{"compound": "reaction Ru(CH2CHCHCH2)(PhEt)* → Ru(CH2CHCHCH)(PhEt)* + H* on Ru(10-15) precovered with 1.2 PhEt per nm²", "system": "1.69 nm² cell, PhEt: ethylbenzene", "method": "rev-vdW-DF2", "remark": "this method missed its lab check on clean surfaces' barriers", "ETS relative to the gas-phase reactant [eV]": -4.56}
{"compound": "IrCl(CO)3* dissociation into IrCl(CO)2* and CO* on Zn-precovered Ir(111) (15.5 Zn/nm²)", "system": "slab area 1.03 × 10⁻¹⁴ cm² per cell", "method": "rev-vdW-DF2", "remark": "this method missed its lab check on clean surfaces' barriers; the barrier may be too high, as the path starts above the reactants' lowest state; the path may rise further; only an estimate, as no saddle converged; further bonds break past the saddle", "ETS relative to the gas-phase reactant [eV]": -0.04}
{"compound": "dissociation of adsorbed (CH3)3CNH2 into adsorbed CH3C(CH2)(CH3)NH2 and H on F-precovered Rh(111) (9.9 F atoms per nm²)", "system": "slab area 1.01 × 10⁻¹⁴ cm² per cell", "method": "RPBE//rev-vdW-DF2", "remark": "any barrier to entering the layer is left out", "ETS relative to the gas-phase reactant [eV]": 0.13}
{"compound": "reaction MoCp(CO)2(NO)* → Mo(CO)2(NO)* + (Cp)* on Mo(110) precovered with 4.6 NH per nm²", "system": "slab area 1.75 × 10⁻¹⁴ cm² per cell", "method": "RPBE//rev-vdW-DF2", "remark": "the barrier may be far too high, as the path may not begin at the reactant's lowest pose; DFT didn't follow the whole path", "ETS relative to the gas-phase reactant [eV]": 0.05}